Computed values

crystal	system	functional	remark	nearest C neighbour distance from the Mg solute [Å]	nearest Co neighbour distance from the Mg solute [Å]	nearest Si neighbour distance from the Mg solute [Å]	Q_Bader(Mg solute) [e]	V_Vor(Mg solute) [Å3]
Mg substituting for Si at the coincidence interface of Si-terminated CoSi2(111) with two sheets of graphene	most stable site, one solute atom per 1.10 nm², matched at 3:7 surface cells, rotated by 10.9°, graphene strained by 0.1% and 0.1%	r2SCAN+rVV10	an idealized interface, with no sites tried inside the graphene	2.53	2.62	3.17	1.52	21.3